Computed values

CaAuIn in No. 62 was studied in r²SCAN, where its V$_{zz}$(Au) equals 22.2 ×10²¹ V/m² and its η$_Q$(Au) equals 0.13.
La$_2$PtCuZn$_4$ in No. 38 was studied in r²SCAN, where its V$_{zz}$(Pt) equals 43.9 ×10²¹ V/m² and its η$_Q$(Pt) equals 0.05.
Pd2PtAu2 in C2/m was studied in r²SCAN, where its V$_{zz}$(Pt) equals 5.51 ×10²¹ V/m² and its η$_Q$(Pt) equals 0.99.
Within r²SCAN, HfPtZn in No. 189 is found to have a V$_{zz}$(Hf) of -8.69 ×10²¹ V/m², a η$_Q$(Hf) of 0.74 and a Hf quadrupolar coupling magnitude of 708 MHz.
CaTiPt$_2$Ga$_2$ in No. 164 was studied in r²SCAN, where its V$_{zz}$(Pt) equals 31.3 ×10²¹ V/m² and its η$_Q$(Pt) equals 0.00.
V$_2$IrSi in No. 71 was studied in r²SCAN, where its V$_{zz}$(Ir) equals 36.4 ×10²¹ V/m² and its η$_Q$(Ir) equals 0.26.
La$_2$IrZnC in No. 123 was studied in r²SCAN, where its V$_{zz}$(Ir) equals -69.8 ×10²¹ V/m² and its η$_Q$(Ir) equals 0.00.
Within r²SCAN, Ti$_2$MoPt in No. 123 is found to have a V$_{zz}$(Pt) of 30.6 ×10²¹ V/m² and a η$_Q$(Pt) of 0.00.
CaRuIrGe2 in I-4m2 was studied in r²SCAN, where its V$_{zz}$(Ru) equals 2.73 ×10²¹ V/m².
Ti2PdAu in P4/mmm was studied in r²SCAN, where its V$_{zz}$(Au) equals -17.0 ×10²¹ V/m², its η$_Q$(Au) equals 0.00, its Au quadrupolar coupling magnitude equals 225 MHz and its highest ν$_{NQR}$(Au) equals 113 MHz.
LaIr2Zn9 in I41/amd was studied in r²SCAN, where its V$_{zz}$(Ir) equals 17.4 ×10²¹ V/m², its η$_Q$(Ir) equals 0.59, its Ir quadrupolar coupling magnitude equals 344 MHz and its highest ν$_{NQR}$(Ir) equals 182 MHz.
Within r2SCAN+rVV10, Y$_4$AuAsTe$_2$ in No. 10 is found to have a V$_{zz}$(Au) of -20.4 ×10²¹ V/m², a η$_Q$(Au) of 0.76, an Au quadrupolar coupling magnitude of 270 MHz and a highest ν$_{NQR}$(Au) of 147 MHz.
YAuSi in Pmmm was studied in r²SCAN, where its V$_{zz}$(Au) equals 36.2 ×10²¹ V/m², its η$_Q$(Au) equals 0.05, its Au quadrupolar coupling magnitude equals 479 MHz, its highest ν$_{NQR}$(Au) equals 240 MHz and its η$_Q$(Si) equals 0.63.
Within r²SCAN, Eu2Os2Si2B in C2/m is found to have a V$_{zz}$(Os) of 8.09 ×10²¹ V/m² and a η$_Q$(Os) of 0.47.
Zr2AuGa2 in P4/mbm was studied in r²SCAN, where its V$_{zz}$(Au) equals -6.30 ×10²¹ V/m² and its η$_Q$(Au) equals 0.00.
Within r²SCAN, Ag$_6$AuIn in No. 123 is found to have a V$_{zz}$(Au) of 1.67 ×10²¹ V/m², a η$_Q$(Au) of 0.00, an Au quadrupolar coupling magnitude of 22.0 MHz and a highest ν$_{NQR}$(Au) of 11.0 MHz.
Sr$_2$CuAl in No. 160 was studied in r2SCAN+rVV10, where its V$_{zz}$(Cu) equals 5.04 ×10²¹ V/m², its η$_Q$(Cu) equals 0.00, its Cu quadrupolar coupling magnitude equals 26.8 MHz, its highest ν$_{NQR}$(Cu) equals 13.4 MHz, its V$_{zz}$(Al) equals 2.09 ×10²¹ V/m² and its η$_Q$(Al) equals 0.00.
Pt$_2$AgZn$_3$ in No. 123 was studied in r²SCAN, where its V$_{zz}$(Pt) equals 16.0 ×10²¹ V/m² and its η$_Q$(Pt) equals 0.00.
Y$_4$Al in No. 87 was studied in r²SCAN, where its V$_{zz}$(Y) equals 0.92 ×10²¹ V/m², its η$_Q$(Y) equals 0.79, its V$_{zz}$(Al) equals 0.44 ×10²¹ V/m², its Al quadrupolar coupling magnitude equals 1.56 MHz and its highest ν$_{NQR}$(Al) equals 0.467 MHz.
Ti2PdPtCu2Al2 in P-4m2 was studied in r²SCAN, where its V$_{zz}$(Pt) equals -0.79 ×10²¹ V/m² and its η$_Q$(Pt) equals 0.00.
Within r²SCAN, LiCa3OsO6 in R-3c is found to have a V$_{zz}$(Li) of -0.022 ×10²¹ V/m² and a Li quadrupolar coupling magnitude of 0.021 MHz.
Within r2SCAN+rVV10, La$_3$Pt$_3$Bi$_4$ in No. 220 is found to have a V$_{zz}$(Pt) of -5.27 ×10²¹ V/m² and a η$_Q$(Pt) of 0.00.
Sr2Au6Zn3 in R-3c was studied in r²SCAN, where its V$_{zz}$(Au) equals 19.3 ×10²¹ V/m² and its η$_Q$(Au) equals 0.72.
Within r²SCAN, Sc$_4$PtCu$_2$Ag in No. 166 is found to have a V$_{zz}$(Pt) of 4.14 ×10²¹ V/m² and a η$_Q$(Pt) of 0.00.
AgAuZn$_{14}$ in No. 38 was studied in r²SCAN, where its V$_{zz}$(Au) equals -3.55 ×10²¹ V/m², its η$_Q$(Au) equals 0.75, its Au quadrupolar coupling magnitude equals 46.9 MHz and its highest ν$_{NQR}$(Au) equals 25.5 MHz.
Hf4IrAg in P4/mmm was studied in r²SCAN, where its V$_{zz}$(Ir) equals -11.8 ×10²¹ V/m², its η$_Q$(Ir) equals 0.00, its Ir quadrupolar coupling magnitude equals 233 MHz and its highest ν$_{NQR}$(Ir) equals 117 MHz.
Within r²SCAN, Ni$_2$AuGa$_2$ in No. 127 is found to have a V$_{zz}$(Au) of 4.68 ×10²¹ V/m² and a η$_Q$(Au) of 0.00.
Ba2Ir2In3 in C2/m was studied in r²SCAN, where its V$_{zz}$(Ir) equals 25.3 ×10²¹ V/m² and its η$_Q$(Ir) equals 0.69.
Within r²SCAN, V2FePt in P4/mmm is found to have a V$_{zz}$(Pt) of 5.95 ×10²¹ V/m² and a η$_Q$(Pt) of 0.00.
PtAuSb in C2/m was studied in r²SCAN, where its V$_{zz}$(Pt) equals -3.13 ×10²¹ V/m², its η$_Q$(Pt) equals 0.30, its V$_{zz}$(Au) equals -15.0 ×10²¹ V/m², its η$_Q$(Au) equals 0.26, its Au quadrupolar coupling magnitude equals 198 MHz and its highest ν$_{NQR}$(Au) equals 100 MHz.
NiCu6Au in P4/mmm was studied in r²SCAN, where its V$_{zz}$(Au) equals -1.64 ×10²¹ V/m² and its η$_Q$(Au) equals 0.00.
La$_2$HgGe$_2$ in No. 127 was studied in r²SCAN, where its V$_{zz}$(Hg) equals -6.13 ×10²¹ V/m² and its η$_Q$(Hg) equals 0.00.